Relaxed structures from a DFT study of EtSH adsorbed on GaN(0001), with three Cl for every four top Ga atoms

They can include metastable forms and reference structures, such as a clean host or a free molecule. Learned potentials proposed many of the starting structures, and made any amorphous part.

A slab (C2Cl9Ga48H15N48S), relaxed in r2SCAN+rVV10 with the first 57 atoms held:
123
Lattice="11.0056 0 0 -5.5028 9.5311 0 0 0 33" pbc="T T F"
H 1.829 0.009 5
H -0.906 1.589 5
H 1.829 3.167 5
H 7.332 3.187 5
H 4.597 4.766 5
H 7.332 6.345 5
H 1.829 6.364 5
H -0.906 7.943 5
H 1.829 9.522 5
N 7.339 0.003 6.02
N 4.586 1.589 5.954
N 10.085 1.589 6.02
N 1.836 3.18 6.02
N 7.339 3.174 6.02
N -0.917 4.766 5.954
N 4.582 4.766 6.02
N -3.667 6.357 6.02
N 1.836 6.351 6.02
N -0.921 7.943 6.02
N 4.586 7.943 5.954
N -3.667 9.528 6.02
Ga 3.708 0.068 6.603
Ga 0.917 1.589 6.639
Ga 6.341 1.589 6.603
Ga 3.708 3.109 6.603
Ga -1.795 3.245 6.603
Ga 0.838 4.766 6.603
Ga 6.42 4.766 6.639
Ga -1.795 6.286 6.603
Ga 3.708 6.422 6.603
Ga 0.917 7.943 6.639
Ga 6.341 7.943 6.603
Ga 3.708 9.463 6.603
N 3.668 0 8.56
N 9.171 0 8.56
N 0.917 1.589 8.56
N 6.42 1.589 8.56
N -1.834 3.177 8.56
N 3.668 3.177 8.56
N 0.917 4.766 8.56
N 6.42 4.766 8.56
N -1.834 6.354 8.56
N 3.668 6.354 8.56
N -4.586 7.943 8.56
N 0.917 7.943 8.56
Ga 1.834 0 9.198
Ga 7.337 0 9.198
Ga -0.917 1.589 9.198
Ga 4.586 1.589 9.198
Ga 1.834 3.177 9.198
Ga 7.337 3.177 9.198
Ga -0.917 4.766 9.198
Ga 4.586 4.766 9.198
Ga -3.668 6.354 9.198
Ga 1.834 6.354 9.198
Ga -0.917 7.943 9.198
Ga 4.586 7.943 9.198
N 1.843 0.002 11.145
N 7.312 0.018 11.128
N 4.576 1.58 11.144
N 10.085 1.581 11.145
N 1.828 3.184 11.145
N 7.364 3.199 11.148
N 4.59 4.732 11.149
N -0.904 4.762 11.143
N 1.862 6.368 11.129
N 7.304 6.366 11.147
N -0.919 7.912 11.128
N 4.582 7.956 11.145
Ga 9.137 0.001 11.78
Ga 0.917 1.589 11.781
Ga 6.412 1.627 11.773
Ga -1.804 3.179 11.819
Ga 3.653 3.15 11.82
Ga 0.934 4.795 11.781
Ga 6.419 4.765 11.817
Ga -1.863 6.327 11.771
Ga 3.705 6.343 11.776
Ga 0.918 7.943 11.752
Ga 6.404 7.969 11.818
Ga -1.817 9.502 11.779
N 9.064 0.014 13.726
N 0.917 1.588 13.709
N 6.396 1.676 13.702
N 0.98 4.854 13.725
N -1.9 6.288 13.698
N 3.756 6.334 13.707
N 0.919 7.944 13.678
N -1.791 9.434 13.724
N 3.627 3.104 13.792
N -1.752 3.181 13.79
N 6.418 4.764 13.768
N 6.377 8.013 13.789
Ga 7.223 0.041 14.334
Ga 1.923 6.433 14.337
Ga -0.896 7.824 14.33
Ga 1.87 0.043 14.392
Ga 4.573 1.501 14.438
Ga 10.108 1.538 14.395
Ga 1.776 3.188 14.397
Ga 7.384 3.206 14.407
Ga 4.586 4.71 14.41
Ga -0.833 4.799 14.447
Ga 7.288 6.379 14.402
Ga 4.518 8.002 14.442
Cl -0.554 6.609 16.241
Cl 10.441 0.307 16.297
Cl 5.988 0.352 16.257
Cl 2.743 0.923 16.308
Cl 0.55 3.502 16.298
Cl 2.793 7.334 16.264
Cl 7.835 3.238 16.533
Cl 4.394 4.297 16.535
Cl 7.019 6.74 16.532
H -1.993 7.601 18.48
H -2.744 5.201 18.937
H 0.467 7.549 18.951
S -1.51 5.435 19.413
C -1.621 7.258 19.446
C -0.245 7.833 19.729
H -0.294 8.923 19.764
H -2.333 7.555 20.217
H 0.142 7.481 20.686

A slab (C2Cl9Ga48H15N48S), relaxed in r2SCAN+rVV10 with the first 57 atoms held:
123
Lattice="11.0056 0 0 -5.5028 9.5311 0 0 0 33" pbc="T T F"
H 1.829 0.009 5
H -0.906 1.589 5
H 1.829 3.167 5
H 7.332 3.187 5
H 4.597 4.766 5
H 7.332 6.345 5
H 1.829 6.364 5
H -0.906 7.943 5
H 1.829 9.522 5
N 7.339 0.003 6.02
N 4.586 1.589 5.954
N 10.085 1.589 6.02
N 1.836 3.18 6.02
N 7.339 3.174 6.02
N -0.917 4.766 5.954
N 4.582 4.766 6.02
N -3.667 6.357 6.02
N 1.836 6.351 6.02
N -0.921 7.943 6.02
N 4.586 7.943 5.954
N -3.667 9.528 6.02
Ga 3.708 0.068 6.603
Ga 0.917 1.589 6.639
Ga 6.341 1.589 6.603
Ga 3.708 3.109 6.603
Ga -1.795 3.245 6.603
Ga 0.838 4.766 6.603
Ga 6.42 4.766 6.639
Ga -1.795 6.286 6.603
Ga 3.708 6.422 6.603
Ga 0.917 7.943 6.639
Ga 6.341 7.943 6.603
Ga 3.708 9.463 6.603
N 3.668 0 8.56
N 9.171 0 8.56
N 0.917 1.589 8.56
N 6.42 1.589 8.56
N -1.834 3.177 8.56
N 3.668 3.177 8.56
N 0.917 4.766 8.56
N 6.42 4.766 8.56
N -1.834 6.354 8.56
N 3.668 6.354 8.56
N -4.586 7.943 8.56
N 0.917 7.943 8.56
Ga 1.834 0 9.198
Ga 7.337 0 9.198
Ga -0.917 1.589 9.198
Ga 4.586 1.589 9.198
Ga 1.834 3.177 9.198
Ga 7.337 3.177 9.198
Ga -0.917 4.766 9.198
Ga 4.586 4.766 9.198
Ga -3.668 6.354 9.198
Ga 1.834 6.354 9.198
Ga -0.917 7.943 9.198
Ga 4.586 7.943 9.198
N 1.843 0.002 11.145
N 7.312 0.017 11.128
N 4.575 1.579 11.143
N 10.085 1.579 11.144
N 1.828 3.184 11.145
N 7.363 3.199 11.147
N 4.591 4.732 11.147
N -0.903 4.763 11.144
N 1.862 6.368 11.128
N 7.306 6.367 11.148
N -0.919 7.912 11.129
N 4.582 7.956 11.144
Ga 9.137 0 11.78
Ga 0.917 1.589 11.78
Ga 6.41 1.626 11.772
Ga -1.803 3.178 11.816
Ga 3.655 3.15 11.819
Ga 0.935 4.795 11.78
Ga 6.42 4.766 11.816
Ga -1.862 6.327 11.775
Ga 3.706 6.343 11.773
Ga 0.917 7.943 11.754
Ga 6.404 7.969 11.82
Ga -1.818 9.501 11.781
N 9.063 0.013 13.726
N 0.916 1.59 13.707
N 6.393 1.675 13.7
N 0.984 4.853 13.726
N -1.895 6.287 13.705
N 3.757 6.333 13.702
N 0.918 7.944 13.681
N -1.792 9.432 13.727
N 3.629 3.104 13.789
N -1.752 3.179 13.785
N 6.42 4.767 13.767
N 6.376 8.013 13.792
Ga 7.223 0.042 14.336
Ga 1.927 6.434 14.336
Ga -0.895 7.825 14.337
Ga 1.869 0.045 14.394
Ga 4.57 1.5 14.446
Ga 10.107 1.537 14.393
Ga 1.779 3.186 14.394
Ga 7.383 3.205 14.396
Ga 4.586 4.711 14.406
Ga -0.831 4.794 14.442
Ga 7.29 6.38 14.408
Ga 4.515 8 14.444
Cl 10.455 0.319 16.297
Cl 5.993 0.355 16.256
Cl 2.755 0.968 16.293
Cl 0.529 3.509 16.292
Cl -0.54 6.625 16.259
Cl 2.815 7.347 16.255
Cl 7.832 3.222 16.523
Cl 4.392 4.307 16.533
Cl 7.045 6.744 16.537
H -1.988 5.183 18.408
H 6.439 4.671 18.614
H 8.31 2.972 19.414
C -1.769 4.933 19.447
H -0.75 4.539 19.496
S 6.517 4.487 19.942
C 8.245 3.91 19.969
H -1.815 5.854 20.028
H 8.435 3.677 21.018

A slab (C2Cl9Ga48H15N48S), relaxed in r2SCAN+rVV10 with the first 57 atoms held:
123
Lattice="11.0056 0 0 -5.5028 9.5311 0 0 0 33" pbc="T T F"
H 1.829 0.009 5
H -0.906 1.589 5
H 1.829 3.167 5
H 7.332 3.187 5
H 4.597 4.766 5
H 7.332 6.345 5
H 1.829 6.364 5
H -0.906 7.943 5
H 1.829 9.522 5
N 7.339 0.003 6.02
N 4.586 1.589 5.954
N 10.085 1.589 6.02
N 1.836 3.18 6.02
N 7.339 3.174 6.02
N -0.917 4.766 5.954
N 4.582 4.766 6.02
N -3.667 6.357 6.02
N 1.836 6.351 6.02
N -0.921 7.943 6.02
N 4.586 7.943 5.954
N -3.667 9.528 6.02
Ga 3.708 0.068 6.603
Ga 0.917 1.589 6.639
Ga 6.341 1.589 6.603
Ga 3.708 3.109 6.603
Ga -1.795 3.245 6.603
Ga 0.838 4.766 6.603
Ga 6.42 4.766 6.639
Ga -1.795 6.286 6.603
Ga 3.708 6.422 6.603
Ga 0.917 7.943 6.639
Ga 6.341 7.943 6.603
Ga 3.708 9.463 6.603
N 3.668 0 8.56
N 9.171 0 8.56
N 0.917 1.589 8.56
N 6.42 1.589 8.56
N -1.834 3.177 8.56
N 3.668 3.177 8.56
N 0.917 4.766 8.56
N 6.42 4.766 8.56
N -1.834 6.354 8.56
N 3.668 6.354 8.56
N -4.586 7.943 8.56
N 0.917 7.943 8.56
Ga 1.834 0 9.198
Ga 7.337 0 9.198
Ga -0.917 1.589 9.198
Ga 4.586 1.589 9.198
Ga 1.834 3.177 9.198
Ga 7.337 3.177 9.198
Ga -0.917 4.766 9.198
Ga 4.586 4.766 9.198
Ga -3.668 6.354 9.198
Ga 1.834 6.354 9.198
Ga -0.917 7.943 9.198
Ga 4.586 7.943 9.198
N 1.843 0.001 11.147
N 7.313 0.019 11.129
N 4.577 1.577 11.145
N 10.087 1.581 11.145
N 1.829 3.184 11.144
N 7.365 3.199 11.149
N 4.594 4.729 11.145
N -0.906 4.763 11.144
N 1.859 6.368 11.126
N 7.305 6.368 11.149
N -0.918 7.912 11.129
N 4.582 7.956 11.143
Ga 9.139 0.002 11.781
Ga 0.918 1.589 11.783
Ga 6.412 1.627 11.776
Ga 3.655 3.149 11.817
Ga -1.802 3.179 11.821
Ga 0.933 4.795 11.777
Ga 6.422 4.767 11.817
Ga -1.863 6.329 11.776
Ga 3.704 6.339 11.763
Ga 0.918 7.945 11.753
Ga 6.402 7.969 11.822
Ga -1.818 9.501 11.781
N 9.071 0.015 13.725
N 0.919 1.591 13.71
N 6.397 1.677 13.707
N 0.979 4.852 13.72
N -1.898 6.292 13.706
N 3.751 6.32 13.685
N 0.921 7.947 13.681
N -1.792 9.431 13.727
N 3.631 3.102 13.788
N -1.748 3.183 13.793
N 6.422 4.769 13.768
N 6.369 8.014 13.797
Ga 7.232 0.043 14.34
Ga 1.925 6.43 14.324
Ga -0.893 7.825 14.338
Ga 1.867 0.045 14.397
Ga 4.571 1.499 14.441
Ga 10.11 1.539 14.4
Ga 1.782 3.19 14.395
Ga 7.387 3.209 14.411
Ga 4.588 4.707 14.396
Ga -0.832 4.802 14.443
Ga 7.287 6.383 14.413
Ga 4.502 7.987 14.432
Cl 2.881 7.388 16.219
Cl 6.018 0.349 16.266
Cl 10.435 0.409 16.331
Cl 2.769 0.944 16.3
Cl 0.61 3.534 16.313
Cl -0.511 6.61 16.25
Cl 7.835 3.274 16.535
Cl 4.405 4.312 16.528
Cl 7.047 6.769 16.541
H 4.352 6.468 18.491
H 3.129 8.625 18.933
H 2.569 4.663 19.018
S 2.187 5.898 19.382
C 3.853 6.646 19.443
C 3.712 8.134 19.714
H 4.698 8.602 19.746
H 4.428 6.161 20.232
H 3.218 8.317 20.669

A slab (C2Cl9Ga48H15N48S), relaxed in r2SCAN+rVV10 with the first 57 atoms held:
123
Lattice="11.0056 0 0 -5.5028 9.5311 0 0 0 33" pbc="T T F"
H 1.829 0.009 5
H -0.906 1.589 5
H 1.829 3.167 5
H 7.332 3.187 5
H 4.597 4.766 5
H 7.332 6.345 5
H 1.829 6.364 5
H -0.906 7.943 5
H 1.829 9.522 5
N 7.339 0.003 6.02
N 4.586 1.589 5.954
N 10.085 1.589 6.02
N 1.836 3.18 6.02
N 7.339 3.174 6.02
N -0.917 4.766 5.954
N 4.582 4.766 6.02
N -3.667 6.357 6.02
N 1.836 6.351 6.02
N -0.921 7.943 6.02
N 4.586 7.943 5.954
N -3.667 9.528 6.02
Ga 3.708 0.068 6.603
Ga 0.917 1.589 6.639
Ga 6.341 1.589 6.603
Ga 3.708 3.109 6.603
Ga -1.795 3.245 6.603
Ga 0.838 4.766 6.603
Ga 6.42 4.766 6.639
Ga -1.795 6.286 6.603
Ga 3.708 6.422 6.603
Ga 0.917 7.943 6.639
Ga 6.341 7.943 6.603
Ga 3.708 9.463 6.603
N 3.668 0 8.56
N 9.171 0 8.56
N 0.917 1.589 8.56
N 6.42 1.589 8.56
N -1.834 3.177 8.56
N 3.668 3.177 8.56
N 0.917 4.766 8.56
N 6.42 4.766 8.56
N -1.834 6.354 8.56
N 3.668 6.354 8.56
N -4.586 7.943 8.56
N 0.917 7.943 8.56
Ga 1.834 0 9.198
Ga 7.337 0 9.198
Ga -0.917 1.589 9.198
Ga 4.586 1.589 9.198
Ga 1.834 3.177 9.198
Ga 7.337 3.177 9.198
Ga -0.917 4.766 9.198
Ga 4.586 4.766 9.198
Ga -3.668 6.354 9.198
Ga 1.834 6.354 9.198
Ga -0.917 7.943 9.198
Ga 4.586 7.943 9.198
N 1.844 0.002 11.144
N 7.311 0.018 11.13
N 4.576 1.579 11.144
N 10.085 1.579 11.145
N 1.827 3.185 11.144
N 7.364 3.198 11.148
N 4.591 4.733 11.148
N -0.904 4.762 11.144
N 1.862 6.368 11.129
N 7.305 6.366 11.147
N -0.918 7.912 11.128
N 4.582 7.956 11.143
Ga 9.137 -0.001 11.781
Ga 0.917 1.589 11.78
Ga 6.411 1.627 11.776
Ga -1.804 3.178 11.819
Ga 3.654 3.151 11.816
Ga 0.934 4.796 11.78
Ga 6.421 4.766 11.816
Ga -1.863 6.328 11.772
Ga 3.706 6.344 11.775
Ga 0.918 7.943 11.755
Ga 6.403 7.969 11.818
Ga -1.817 9.502 11.779
N 9.063 0.01 13.726
N 0.918 1.589 13.707
N 6.392 1.676 13.708
N 0.98 4.853 13.725
N -1.897 6.29 13.7
N 3.759 6.334 13.704
N 0.917 7.942 13.683
N -1.791 9.432 13.725
N 3.628 3.106 13.785
N -1.751 3.179 13.791
N 6.421 4.765 13.766
N 6.377 8.014 13.786
Ga 7.225 0.04 14.337
Ga 1.927 6.431 14.339
Ga -0.896 7.824 14.334
Ga 1.87 0.043 14.392
Ga 4.566 1.503 14.441
Ga 10.109 1.535 14.395
Ga 1.779 3.188 14.391
Ga 7.384 3.207 14.41
Ga 4.588 4.71 14.401
Ga -0.835 4.798 14.439
Ga 7.289 6.381 14.405
Ga 4.52 8.001 14.449
Cl 6.018 0.339 16.267
Cl 10.446 0.318 16.294
Cl 2.769 0.948 16.295
Cl 0.572 3.501 16.304
Cl -0.558 6.6 16.257
Cl 2.808 7.315 16.265
Cl 7.835 3.255 16.537
Cl 4.407 4.279 16.526
Cl 7.02 6.761 16.525
H 3.525 5.892 18.83
H 5.969 5.313 18.932
S 4.73 7.915 19.346
H 3.527 8.513 19.316
C 4.143 6.215 19.668
C 5.349 5.307 19.829
H 5.02 4.28 20.002
H 3.536 6.221 20.574
H 5.964 5.617 20.676

A slab (C2Cl9Ga48H15N48S), relaxed in r2SCAN+rVV10 with the first 57 atoms held:
123
Lattice="11.0056 0 0 -5.5028 9.5311 0 0 0 33" pbc="T T F"
H 1.829 0.009 5
H -0.906 1.589 5
H 1.829 3.167 5
H 7.332 3.187 5
H 4.597 4.766 5
H 7.332 6.345 5
H 1.829 6.364 5
H -0.906 7.943 5
H 1.829 9.522 5
N 7.339 0.003 6.02
N 4.586 1.589 5.954
N 10.085 1.589 6.02
N 1.836 3.18 6.02
N 7.339 3.174 6.02
N -0.917 4.766 5.954
N 4.582 4.766 6.02
N -3.667 6.357 6.02
N 1.836 6.351 6.02
N -0.921 7.943 6.02
N 4.586 7.943 5.954
N -3.667 9.528 6.02
Ga 3.708 0.068 6.603
Ga 0.917 1.589 6.639
Ga 6.341 1.589 6.603
Ga 3.708 3.109 6.603
Ga -1.795 3.245 6.603
Ga 0.838 4.766 6.603
Ga 6.42 4.766 6.639
Ga -1.795 6.286 6.603
Ga 3.708 6.422 6.603
Ga 0.917 7.943 6.639
Ga 6.341 7.943 6.603
Ga 3.708 9.463 6.603
N 3.668 0 8.56
N 9.171 0 8.56
N 0.917 1.589 8.56
N 6.42 1.589 8.56
N -1.834 3.177 8.56
N 3.668 3.177 8.56
N 0.917 4.766 8.56
N 6.42 4.766 8.56
N -1.834 6.354 8.56
N 3.668 6.354 8.56
N -4.586 7.943 8.56
N 0.917 7.943 8.56
Ga 1.834 0 9.198
Ga 7.337 0 9.198
Ga -0.917 1.589 9.198
Ga 4.586 1.589 9.198
Ga 1.834 3.177 9.198
Ga 7.337 3.177 9.198
Ga -0.917 4.766 9.198
Ga 4.586 4.766 9.198
Ga -3.668 6.354 9.198
Ga 1.834 6.354 9.198
Ga -0.917 7.943 9.198
Ga 4.586 7.943 9.198
N 4.595 1.588 11.128
N 10.066 1.596 11.136
N 1.829 3.183 11.132
N 4.598 4.782 11.128
N -0.911 7.923 11.134
N 4.591 7.946 11.147
N -3.675 9.528 11.124
N 1.827 9.529 11.143
N 7.335 3.182 11.154
N -0.911 4.763 11.158
N 1.831 6.346 11.156
N -3.659 6.355 11.158
Ga 0.898 1.587 11.728
Ga 3.679 3.192 11.725
Ga -1.828 9.517 11.722
Ga 6.424 1.588 11.8
Ga -1.84 3.191 11.822
Ga 0.913 4.76 11.82
Ga 6.421 4.772 11.815
Ga -1.824 6.343 11.83
Ga 3.672 6.361 11.802
Ga -4.584 7.943 11.804
Ga 0.917 7.942 11.807
Ga 3.66 9.527 11.798
N 0.886 1.584 13.645
N 3.688 3.196 13.648
N -1.826 9.514 13.645
N 9.152 -0.001 13.73
N 3.681 6.366 13.739
N 0.914 7.936 13.737
N 6.389 1.589 13.769
N 9.158 3.196 13.782
N 0.938 4.715 13.815
N 6.414 4.783 13.752
N -1.801 6.33 13.789
N -4.56 7.978 13.771
Ga 4.532 1.585 14.238
Ga 1.865 0.055 14.267
Ga 1.883 3.099 14.275
Ga 10.066 1.577 14.353
Ga 7.31 3.189 14.429
Ga 4.583 4.781 14.404
Ga -3.658 6.363 14.426
Ga 1.856 6.362 14.398
Ga -0.907 7.949 14.403
Ga 4.584 7.96 14.436
Ga 1.826 9.519 14.443
Ga -0.892 4.745 14.506
Cl 2.677 1.608 16.068
Cl -0.587 1.641 16.474
Cl 4.269 4.419 16.505
Cl 1.687 6.364 16.534
Cl -1.186 8.406 16.492
Cl 7.309 0.051 16.572
Cl 7.216 3.132 16.588
Cl 7.319 6.363 16.565
Cl 4.639 7.948 16.567
S -0.947 5.021 16.922
H -1.988 4.154 17.052
H 0.828 3.447 17.541
C 0.211 4.163 18.073
H 0.841 4.97 18.438
H -1.248 2.745 18.842
C -0.596 3.541 19.196
H -1.202 4.292 19.706
H 0.098 3.115 19.924

A slab (C2Cl9Ga48H15N48S), relaxed in r2SCAN+rVV10 with the first 57 atoms held:
123
Lattice="11.0056 0 0 -5.5028 9.5311 0 0 0 33" pbc="T T F"
H 1.829 0.009 5
H -0.906 1.589 5
H 1.829 3.167 5
H 7.332 3.187 5
H 4.597 4.766 5
H 7.332 6.345 5
H 1.829 6.364 5
H -0.906 7.943 5
H 1.829 9.522 5
N 7.339 0.003 6.02
N 4.586 1.589 5.954
N 10.085 1.589 6.02
N 1.836 3.18 6.02
N 7.339 3.174 6.02
N -0.917 4.766 5.954
N 4.582 4.766 6.02
N -3.667 6.357 6.02
N 1.836 6.351 6.02
N -0.921 7.943 6.02
N 4.586 7.943 5.954
N -3.667 9.528 6.02
Ga 3.708 0.068 6.603
Ga 0.917 1.589 6.639
Ga 6.341 1.589 6.603
Ga 3.708 3.109 6.603
Ga -1.795 3.245 6.603
Ga 0.838 4.766 6.603
Ga 6.42 4.766 6.639
Ga -1.795 6.286 6.603
Ga 3.708 6.422 6.603
Ga 0.917 7.943 6.639
Ga 6.341 7.943 6.603
Ga 3.708 9.463 6.603
N 3.668 0 8.56
N 9.171 0 8.56
N 0.917 1.589 8.56
N 6.42 1.589 8.56
N -1.834 3.177 8.56
N 3.668 3.177 8.56
N 0.917 4.766 8.56
N 6.42 4.766 8.56
N -1.834 6.354 8.56
N 3.668 6.354 8.56
N -4.586 7.943 8.56
N 0.917 7.943 8.56
Ga 1.834 0 9.198
Ga 7.337 0 9.198
Ga -0.917 1.589 9.198
Ga 4.586 1.589 9.198
Ga 1.834 3.177 9.198
Ga 7.337 3.177 9.198
Ga -0.917 4.766 9.198
Ga 4.586 4.766 9.198
Ga -3.668 6.354 9.198
Ga 1.834 6.354 9.198
Ga -0.917 7.943 9.198
Ga 4.586 7.943 9.198
N 4.58 1.598 11.146
N 10.081 1.599 11.142
N 1.808 3.156 11.129
N 7.346 3.18 11.145
N -0.922 4.798 11.132
N 4.584 4.753 11.142
N 1.862 6.344 11.128
N 7.306 6.338 11.149
N -0.902 7.946 11.142
N 4.589 7.978 11.149
N -3.642 9.514 11.148
N 1.828 9.52 11.144
Ga 0.917 4.766 11.75
Ga 3.7 0 11.817
Ga 9.156 0.027 11.819
Ga 0.908 1.552 11.778
Ga 6.42 1.589 11.774
Ga -1.817 3.208 11.781
Ga 3.634 3.177 11.781
Ga 6.404 4.739 11.824
Ga -1.862 6.382 11.777
Ga 3.705 6.367 11.772
Ga 0.934 7.913 11.784
Ga 6.419 7.942 11.81
N 0.89 1.502 13.705
N 6.42 1.589 13.703
N 3.562 3.167 13.727
N -1.791 3.277 13.727
N 0.918 4.765 13.681
N -1.896 6.424 13.709
N 3.757 6.378 13.7
N 0.981 7.853 13.725
N 9.131 0.075 13.789
N 6.375 4.694 13.794
N -4.586 7.942 13.762
N -1.751 9.53 13.787
Ga 1.722 3.137 14.338
Ga -0.895 4.886 14.338
Ga 1.927 6.276 14.334
Ga 4.606 1.641 14.391
Ga -0.934 1.676 14.446
Ga 7.373 3.132 14.392
Ga 4.514 4.713 14.443
Ga 7.287 6.329 14.407
Ga 4.587 8.001 14.406
Ga -3.622 9.501 14.396
Ga 1.778 9.522 14.396
Ga -0.829 7.917 14.451
Cl 8.255 2.227 16.298
Cl 0.5 2.821 16.262
Cl 4.934 2.828 16.309
Cl 2.822 5.361 16.253
Cl -0.55 6.085 16.267
Cl 0.555 9.192 16.294
Cl 7.009 5.951 16.532
Cl 4.4 8.408 16.532
Cl -3.177 9.452 16.525
H -2.318 7.323 18.395
H 3.918 0.307 18.899
C -2.289 7.622 19.442
H -4.027 8.903 19.363
S -0.999 8.893 19.655
H 6.629 7.229 19.794
C -3.661 8.045 19.929
H -1.913 6.77 20.013
H -3.638 8.319 20.984
